DFT results

transition-state theory on r²SCAN+rVV10 run on amorphous Al2O3 with 7.2 OH per nm², tricarbonyl(trimethylenemethane)ruthenium adsorbed on a full inhibitor layer of aniline (bound by aniline + OH* → C6H6N* + H2O; 4.5 per nm²), less one molecule per cell,, 1.11 nm² cell (remark: not checked against measurements; one patch of a glass that a learned potential made; the slab has a lower form; with estimated vibrations) finished: base-10 logarithm of the rate constant for desorption of the intact molecule in s⁻¹ at 150 °C = 12.6
transition-state theory on ωB97M-V//r²SCAN+rVV10 run on a-HfO2 with an OH site density of 6.7 sites/nm², inhibitor layer of diethyl sulfide (bound by Et2S → Et2S*), 1.19 nm² cell, 0.8 molecules per nm² (remark: r2SCAN+rVV10 missed its lab check on layers' densities and losses; one patch of a glass that a learned potential made; this layer may not form) finished: base-10 logarithm of the rate constant for desorption of the intact molecule in s⁻¹ at 150 °C = 2.9, base-10 logarithm of the rate constant for desorption of the intact molecule in s⁻¹ at 250 °C = 5.6, base-10 logarithm of the rate constant for desorption of the intact molecule in s⁻¹ at 350 °C = 7.4, base-10 logarithm of the rate constant for desorption of the intact molecule in s⁻¹ at 450 °C = 8.7
transition-state theory on r²SCAN+rVV10 run on clean TiN(100), tetrakis(dimethylamido)hafnium adsorbed on a full inhibitor layer of ethanol (bound by EtOH → C2H5O* + ½ H2; 6.7 per nm²), less one molecule per cell,, 1.78 nm² cell (remark: not checked against measurements; with estimated vibrations) finished: base-10 logarithm of the rate constant for desorption of the intact molecule in s⁻¹ at 150 °C = 11.7
transition-state theory on optB88-vdW//r²SCAN+rVV10 run on amorphous Si3N4 surface with 4.3 F atoms and 4.3 NH groups per nm², (cyclopentadienyl)tris(dimethylamido)hafnium adsorbed, 1.16 nm² cell (remark: not checked against measurements; one patch of a glass that a learned potential made; the adsorbed molecule has a nearly broken bond; the slab has a lower form) finished: base-10 logarithm of the rate constant for desorption of the intact molecule in s⁻¹ at 150 °C = 9.7, base-10 logarithm of the rate constant for desorption of the intact molecule in s⁻¹ at 250 °C = 12.1
transition-state theory on ωB97M-V//r²SCAN+rVV10 run on m-ZrO2(-111) hydroxylated with 4.5 bridging OH nm⁻², bis(ethylcyclopentadienyl)ruthenium adsorbed on a full inhibitor layer of bis(dimethylamino)dimethylsilane (bound by SiMe2(NMe2)2 + H* → SiC4H12N* + C2H7N; 2.3 per nm²), 1.33 nm² cell (remark: not checked against measurements; the reference layer relaxed to a lower form; with estimated vibrations) finished: base-10 logarithm of the rate constant for desorption of the intact molecule in s⁻¹ at 150 °C = 11.6, base-10 logarithm of the rate constant for desorption of the intact molecule in s⁻¹ at 250 °C = 12.9
transition-state theory on HSE06-D3(BJ)//r²SCAN+rVV10 run on a-SiO2 with an OH site density of 4.1 sites/nm², (cyclopentadienyl)tris(dimethylamido)hafnium adsorbed on a full inhibitor layer of (dimethylamino)trimethylsilane (bound by SiMe3(NMe2) + H* → SiC3H9* + C2H7N; 2.8 per nm²), 1.45 nm² cell (remark: not checked against measurements; one patch of a glass that a learned potential made; the slab has a lower form; with estimated vibrations) finished: base-10 logarithm of the rate constant for desorption of the intact molecule in s⁻¹ at 150 °C = 12.3
transition-state theory on optB88-vdW//r²SCAN+rVV10 run on bare (0001) face of ruthenium, tetrakis(dimethylamido)hafnium adsorbed on a full inhibitor layer of pivalic acid (bound by tBuCOOH → C5H9O2* + ½ H2; 3.8 per nm²), 1.57 nm² cell (remark: not checked against measurements; with estimated vibrations) finished: base-10 logarithm of the rate constant for desorption of the intact molecule in s⁻¹ at 150 °C = 10.0, base-10 logarithm of the rate constant for desorption of the intact molecule in s⁻¹ at 250 °C = 11.8, base-10 logarithm of the rate constant for desorption of the intact molecule in s⁻¹ at 350 °C = 12.9
transition-state theory on r²SCAN+rVV10 run on bare (110) face of tungsten, dichlorobis(cyclopentadienyl)hafnium adsorbed on a full inhibitor layer of (dimethylamino)trimethylsilane (bound by SiMe3(NMe2) → SiC5H14N* + ½ H2; 2.0 per nm²), 1.48 nm² cell (remark: not checked against measurements; with estimated vibrations) finished: base-10 logarithm of the rate constant for desorption of the intact molecule in s⁻¹ at 150 °C = 12.3